An O atom (bonded to 3 In and 1 Zn; 3.84 Å from the defect) at interstitial H (charge -1; as H on metal; nearest metals Zn at 1.7 Å, Zn at 1.9 Å, Zn at 2.5 Å, Zn at 2.8 Å and Zn at 3.1 Å) in amorphous phase of In-Ga-Zn-O with 2:1:3 cation stoichiometry was studied in r2SCAN (remark: not checked against measurements; a learned potential made the glass; usually not the lowest form at this charge; includes a lasting rearrangement of the glass; without the cell's charged background, about 0.2 eV higher per unit of positive charge; with the core hole its sign may differ), where its initial-state O 1s binding-energy shift (relative to its element's mean in the defect-free film) equals -0.35 eV and its initial-state O 1s binding-energy shift (relative to the same atom without the defect) equals -0.16 eV.

ZrO2:Er (6.25 cat%) in the monoclinic P21/c phase with compensating V_O on 1.56% of sites (coherent with the (111) plane of the polar phase at +2% biaxial strain, in its own most stable orientation, one SQS supercell (Zr30Er2O63)) was studied in r²SCAN+rVV10 (remark: not checked against measurements), where its energy relative to the polar Pca21 film equals -1.2 meV per formula unit.

A defect pair of substitutional magnesium on the hafnium site and substitutional carbon on the oxygen site (Mg_Hf–C_O) in o-HfO2 [Pca2_1] (charge +4, at a 4-fold site of O, C1 symmetry, local vibrational mode: the 3rd highest of 4, mostly of atoms other than the defect's C and Mg) was studied in HSE06 at r²SCAN's lattice (remark: its lab check passed, but had no case like this), where its harmonic wavenumber equals 1111 cm-1.

Within HSE06 ΔSCF on r²SCAN geometries, a Zn atom (neighbours O at 1.94, 2.00 and 2.04 Å; H at 1.58 Å; nearest metal Zn at 2.95 Å; 1.58 Å from the defect) at interstitial H (charge -1; as H on metal; nearest metals Zn at 1.6 Å, In at 1.9 Å, Zn at 2.4 Å, Zn at 3.1 Å and Zn at 3.4 Å) in In-Zn-O in the amorphous phase (In:Zn at. ratio 1:3) (remark: not checked against measurements; a learned potential made the glass; usually not the lowest form at this charge; without the cell's charged background, about 0.2 eV higher per unit of positive charge) is found to have a core-level Zn 2p binding-energy shift (relative to its element's mean in the defect-free film) of 0.09 eV.